When the band of the antisymmetric Ru-C stretch of CH bonded to two C and Ru (mixed with the skeletal bend at CH bonded to two C and Ru; one mode per cell) at the reacting site after the step Ru(chd)(CO)3 → Ru(chd)(CO)2* + CO (chd = 1,3-cyclohexadiene) on (0001) face of beta-Si3N4 carrying 6.0 NH2 sites and 6.0 NH sites per nm² (lateral cell size 1.5 nm²) is calculated with PBEsol (remark: such values missed their lab check in r2SCAN+rVV10; the product may have lower forms), the harmonic wavenumber is 330 cm-1.
We ran r2SCAN+rVV10 on the band of the Si-C stretch of CH3 bonded to Si (one mode per cell) at the reacting site after the step SiH3CH3(g) → SiH2CH3* + H* (at the two atoms of one dimer (bare Si and bare Ge)) on clean, 2×1-reconstructed (001) face of silicon (lateral cell size 2.4 nm²) (remark: the product may have lower forms) and found that its harmonic wavenumber is 709 cm-1 and its harmonic wavenumber with D in place of H is 631 cm-1.
When the band of the rock of NH2 bonded to Al (6 modes per cell) at the reacting site before the step N-H* + HfCl4 → N-HfCl3* + HCl on NH2/H-terminated AlN(10-10) (one NH2 on each surface Al, one H on each surface N) (lateral cell size 0.9 nm²) is calculated with HSE06-D3(BJ), the harmonic wavenumber (intensity-weighted mean) is 742 cm-1.
When the band of the Si-O stretch of OH bonded to Si (mixed with the motion of the slab's own bonds; the higher in wavenumber of 2 such; 2 modes per cell) at the reacting site after the step O-SiMe3* + SiH2Cl2 → O-SiH2Cl* + SiMe3Cl (earlier: SiMe3(NMe2) binds at O-H and loses NMe2 as HNMe2) on Q³ α-cristobalite SiO2(101) surface (4.9 SiOH nm⁻²) (lateral cell size 1.6 nm²) is calculated with PBEsol (remark: such values missed their lab check in r2SCAN+rVV10; the product may have lower forms), the harmonic wavenumber (intensity-weighted mean) is 942 cm-1.
We ran RPBE on N on S's site in 2H-WS2 [P63/mmc] (2H polytype, at the measured lattice, charge 0, C3v symmetry, local vibrational mode: the highest of 3) and found that its harmonic wavenumber is 594 cm-1.
When a complex of iron incorporated on the gallium sublattice and silicon incorporated on the gallium sublattice (FeGa–SiGa) in GaN (gallium nitride) (charge 0, C1 symmetry, local vibrational mode: the 2nd highest of 8, mainly a stretch of N-Si) is calculated with r²SCAN (remark: may lie within the host's longitudinal optical band), the harmonic wavenumber is 768 cm-1, the harmonic wavenumber (³⁰Si in place of ²⁸Si at the defect's Si) is 762 cm-1 and the harmonic wavenumber (¹⁵N in place of ¹⁴N at an N 1.79 Å from the defect's Si) is 753 cm-1.
When the band of the O-H stretch of hydrogen-bonded OH bonded to Si (7 modes per cell) at the reacting site before the step O-H* + Hf(NMe2)4 → O-Hf(NMe2)3* + HNMe2 on 4H-SiC(0001), with one OH on each top Si atom (1.0 nm² cell) is calculated with r2SCAN+rVV10 (remark: an idealized termination), the harmonic wavenumber (intensity-weighted mean) is 3645 cm-1 and the harmonic wavenumber with D in place of H is 2653 cm-1.
When a complex of sodium incorporated on the zinc sublattice and sulfur incorporated on the oxygen sublattice (NaZn–SO) in ZnO (zinc oxide) (charge +1, C1 symmetry, local vibrational mode: the 2nd highest of 3 found about its light atoms, in a phonon gap) is calculated with HSE06 at r2SCAN's lattice (remark: its lab check passed, but had no case like this), the harmonic wavenumber is 316 cm-1.
We ran HSE06 at r2SCAN's lattice on a complex of lanthanum incorporated on the zirconium sublattice and silicon incorporated on the hafnium sublattice (LaZr–SiHf) in ordered Hf0.5Zr0.5O2 [No. 7] (polar orthorhombic phase, Hf and Zr in alternate (001) planes, charge -1, C1 symmetry, local vibrational mode: the 3rd highest of 3) (remark: its lab check passed, but had no case like this; may lie within the host's longitudinal optical band) and found that its harmonic wavenumber is 811 cm-1.
When a complex of interstitial oxygen and interstitial oxygen (O_i–O_i) in monoclinic zirconia [No. 14] (charge +1, at a 3-fold site of O, C1 symmetry, local vibrational mode: the 2nd highest of 2, mainly a stretch of O-O) is calculated with HSE06 at r2SCAN's lattice (remark: its lab check passed, but had no case like this), the harmonic wavenumber is 1003 cm-1.
We ran rev-vdW-DF2 on the band of the antisymmetric Hf-O stretch of O bonded to three Hf (mixed with the antisymmetric Hf-O stretch of O bonded to two Hf; skeletal bend at Hf bonded to seven O; one mode per cell) at the reacting site after the step O-H* + O-Hf(OH)3* → (O)2Hf(OH)2* + H2O (earlier: HfCl4 binds at O-H and loses Cl as HCl, then H2O replaces the grafted group's Cl with OH, releasing HCl (three times)) on OH-covered monoclinic HfO2(-111) (2.3 terminal OH nm⁻², 2.3 bridging OH nm⁻²) (lateral cell size 1.3 nm²) (remark: such values missed their lab check in r2SCAN+rVV10; the product may have lower forms) and found that its harmonic wavenumber is 816 cm-1.
When a complex of calcium incorporated on the yttrium sublattice and silicon incorporated on the yttrium sublattice (CaY–SiY) in cubic yttrium oxide [No. 206] (charge 0, C1 symmetry, local vibrational mode: the 2nd highest of 4, mainly a stretch of O-Si) is calculated with RPBE at r2SCAN's lattice (remark: its lab check passed, but had no case like this), the harmonic wavenumber is 750 cm-1.